Calculated properties

At the MACE-MPA-0 (machine-learned potential) level, the (110) facet of Zr3AuC in Cmcm (9.7-Å-thick slab) shows a surface energy γ of 1.93 J m⁻².
At the GGA-PBEsol level, the (100) surface of Cu8Al in I4/mmm (7.6 Å film) shows a surface energy γ of 1.86 J m⁻².
According to PET-OMat-S (machine-learned potential), the (100) surface of YNiO3 in Pnma (5.5 Å film) has a surface energy γ of 1.21 J m⁻².
According to rVV10, the (110) facet of IrRhGe4 in I41/amd (6.2-Å-thick slab) (remark: doubtful: it includes the strain energy of another functional's geometry) has a surface energy γ of 1.00 J m⁻².
According to HISS+SOC, the (110) facet of NbCoCuIn in F-43m (6.5-Å-thick slab) (remark: doubtful: it includes the strain energy of another functional's geometry) has a surface energy γ of 1.85 J m⁻².
According to BEEF-vdW, the (100) facet of Sr2CuO2ClI in I4mm (9.9-Å-thick slab) (remark: doubtful: it includes the strain energy of another functional's geometry) has a surface energy γ of 0.77 J m⁻².
At the r²SCAN level, the (100) facet of CaPd2Zn2 in I4/mmm (6.1-Å-thick slab) shows a surface energy γ of 1.12 J m⁻².
According to GGA-PBEsol, the (001) facet of MgCuP in P4/nmm (12.2-Å-thick slab) has a surface energy γ of 0.83 J m⁻².
According to optB88-vdW, the (100) facet of RbAuS2 in P4/mbm (15.3-Å-thick slab) (remark: doubtful: it includes the strain energy of another functional's geometry) has a surface energy γ of 0.36 J m⁻².
At the HSE level, the (10-11) facet of Ni2AuSn4 in R-3m (10.9-Å-thick slab) (remark: doubtful: it includes the strain energy of another functional's geometry) shows a surface energy γ of 0.83 J m⁻².
At the r²SCAN level, the (100) facet of ScPd7Ga2 in I4/mmm (8.0-Å-thick slab) shows a surface energy γ of 1.61 J m⁻².
At the HSE level, the (010) facet of AuCuF6 in P21/c (13.8-Å-thick slab) (remark: doubtful: it includes the strain energy of another functional's geometry) shows a surface energy γ of 0.17 J m⁻².
According to GGA-PBEsol, the (001) surface of YAu2 in I4/mmm (8.9 Å film) has a surface energy γ of 1.48 J m⁻².
According to HSE, the (100) surface of BaGa in I4/mmm (3.7 Å film) (remark: doubtful: it includes the strain energy of another functional's geometry) has a surface energy γ of 0.65 J m⁻².
According to r²SCAN, the (001) surface of Ta2NbW3Mo6 in Immm (6.7 Å film) has a surface energy γ of 3.27 J m⁻².
At the GGA-PBEsol level, the (010) facet of La3Pt2NiZnSn2 in Amm2 (6.5-Å-thick slab) shows a surface energy γ of 1.11 J m⁻².